Calculated properties

crystal; symmetry; case; method; remark; result
(0 1 0) Li3I2Br surface; Cmc21; -; r2SCAN+rVV10; -; surface energy γ 0.2 J m⁻²
ErY16Ni15O55F; R3m; -; r2SCAN+U; 4f moments left out; net magnetization 0.0 μ_B/atom
Bi14Mg3Ni5As2O48; Cmmm; -; r2SCAN+U; the magnetic order is undecided; "maximum local magnetic moment 1.69 μ_B; magnetisation μ0M 0.03 T; unsigned degree of spin polarisation at EF 8 %; energy of the lowest non-ferromagnetic order relative to the ferromagnetic state -9 meV per magnetic atom"
Tb2FeSi2; C2/m; -; r²SCAN; 4f moments left out; net magnetization 0.0 μ_B/atom
RbCu2I3; Pnma; -; HSE06; -; calculated VBM–CBM gap 3.6 eV
MgWN2; R3m; elements: metals; r²SCAN; -; energy cost of the most favourable interchange of two atoms of different species 4.84 eV
Mg3CH3Br5; P31m; -; r2SCAN+rVV10; -; calculated Eg (direct) 5.07 eV
(0 1 0) B33 ZrAl surface; -; -; r²SCAN; -; surface energy γ 1.9 J m⁻²
Ta7TlTe2; P4/mmm; -; r2SCAN+rVV10; -; ΔHf -0.1 eV atom⁻¹
Bi2Mg5NiO9; Aem2; -; PBE0; -; mean atomic volume 12 Å³ per atom
(1 3 0) Mn2AlO6 surface; Pbcn; -; r²SCAN; -; surface energy γ 1.2 J m⁻²
Ni5InTe2; I4/mmm; -; r²SCAN; the magnetic order is undecided; net magnetization 0.0 μ_B/atom